Calculated properties

At the r²SCAN+SOC level, Ag2RhI6 (R-3) (remark: doubtful: it includes the strain energy of another functional's geometry) shows a formation enthalpy of -0.4 eV/atom.
At the HSE12s level, the (110) surface plane of SrCa4Mg (P4/mmm) (8.5-Å-thick slab) shows a calculated E_g of 0.0 eV.
According to PBEsol, neutral La_i in La4RhO7 (C2/m) (36-atom supercell) has a density of electronic states g(E) within roughly 0.4 eV on either side of the Fermi level of 0.005 states/eV per atom.
At the SevenNet-0 (machine-learned potential) level, Pt substituting for Ir in SrIrZn2 (R3m) (1 in 8) shows a substitutional energy of -1.2 eV.
At the r²SCAN+rVV10 level, the (010) surface of CoNi2Te2 (Ibam) (10.4 Å film) shows a density of electronic states g(E) within roughly 0.2 eV on either side of the Fermi level of 0.679 states/eV per atom.
At the r2SCAN level, neutral Si_i in Ti10Si7 (P-31m) (34-atom cell, Si-rich growth conditions) shows a defect formation enthalpy ΔH_f of -0.3 eV.
According to r²SCAN+D3(BJ)-ATM, C_N (4-fold site) in rhombohedral sodium azide (1 of 39 replaced) has a substitutional energy of 2.9 eV.
At the HSE06 level, neutral In_Ir in Ba3Ir4In4 (I-42m) (33-atom supercell) shows a density of electronic states g(E) within roughly 0.4 eV on either side of the Fermi level of 0.517 states/eV per atom.